a mean-field microkinetic model on RPBE//rev-vdW-DF2 (worse than guessing on published processes) gives thermal-mode ALD of CoAl, step 1 Co$_{2}$(CO)$_{8}$, step 2 AlH(CH$_{3}$)$_{2}$, on the CoAl(110) growth surface with both Al and Co in the terminating layer (doses: 10 Pa for 2 s then 100 Pa for 10 s, with 5 s purges) (remark: this model missed its lab check; growth from the precursor alone may be false; the model has no sink for the precursor's carbon, so any that stays limits growth; no growth of CoAl, with solid C favoured; that may be false, as this functional puts deposition too far uphill) a net Al GPC at 300 °C of 0.00 atoms/nm² and a net Co GPC at 300 °C of 0.00 atoms/nm². a mean-field microkinetic model on r2SCAN+rVV10//rev-vdW-DF2 (worse than guessing on published processes) gives NiAl deposition on Al-terminated NiAl(100) by thermal ALD with alternating exposures to first NiCl$_{2}$ and then AlH$_{3}$(N(CH$_{3}$)$_{3}$) (doses: 10 Pa for 2 s then 100 Pa for 10 s, with 5 s purges) (remark: this model missed its lab check; growth may be false or begin too cold, as the functionals may put it too far downhill; growth from the precursor alone may be false; saturation is unsure, as dense layers rebuild the surface; unlimited, CVD-like growth from an endless supply of gas, off the film's composition; the amount may depend on the film's assumed reach; the co-reactant alone keeps depositing its own metal) a net Al GPC at 400 °C of 7.8e+06 atoms/nm² and a net Ni GPC at 400 °C of 42 atoms/nm².